Formula	Case	Functional	Remark	Result
N on O's site with added F near the interface of amorphous SiO2 on amorphous InGaZnO4 (model 2)	6.4 Å into the amorphous InGaZnO4 from interface 1	TASK	one site in one model; a metastable level in HSE06; the glass itself may hold the carrier; its depth differs with its charge; the same calculation in HSE06 missed its lab check	ε(-1/-2) − E<sub>VBM</sub>, a-InGaZnO<sub>4</sub> 0.04 eV
missing O atom near the interface of amorphous Al<sub>2</sub>O<sub>3</sub> with amorphous InGaZnO<sub>4</sub>	distance to interface 2 = 3.1 Å, in a-Al<sub>2</sub>O<sub>3</sub>, Al coordination number 3	HISS	one site in one model; one charge is only metastable; not converged with the cell's size; a lower structure may be missing; the same calculation in HSE06 missed its lab check	ε(+2/+1) − E<sub>VBM</sub>, a-InGaZnO<sub>4</sub> 4.85 eV; ε(+2/0) − E<sub>VBM</sub>, a-InGaZnO<sub>4</sub> 4.56 eV
missing O atom near the interface of amorphous HfO<sub>2</sub> with amorphous InGaZnO<sub>4</sub>	2.7 Å deep in the a-InGaZnO<sub>4</sub> layer measured from interface 1, bonded to 1 Ga, 1 In and 1 Zn	r2SCAN	one site in one model; one charge is only metastable; the glass itself may hold the carrier; the same calculation in HSE06 missed its lab check	ε(+1/0) − E<sub>VBM</sub>, a-InGaZnO<sub>4</sub> 1.59 eV